Ca6CoNiMn2O12 (R32) by r2SCAN0 (remark: not the ground state; doubtful: it includes the strain energy of another functional's geometry) -> alloy formation enthalpy from the R-3c parent compounds Ca3CoMnO6 and Ca3NiMnO6 0.251 meV atom⁻¹